InGaZnO4 in a low-density amorphous state at 4.75 g/cm³, O atom (bonded to 1 In, 1 Ga and 1 Zn; 2.48 Å from the defect) at an O vacancy holding two H (charge +2; as one H on metal and a hydroxyl; the missing O was bonded to 2 In, 1 Ga and 1 Zn; nearest metals Zn at 2.0 Å, Ga at 2.1 Å, In at 2.6 Å, In at 2.7 Å and Ga at 3.3 Å)
functional: LAK on r2SCAN geometries
remark: such values missed their lab check; a learned potential made the glass; the sign means little, as η is near 1
¹⁷O quadrupole coupling C_Q (eQV_zz/h): 4.12 MHz